Compound & Symmetry & Case & Method & Shortest Si–Se separation, defect charge -2 [Å] \\
\hline
2H-MoSe2 & P63/mmc & interstitial Si & r²SCAN+rVV10 & 2.10 \\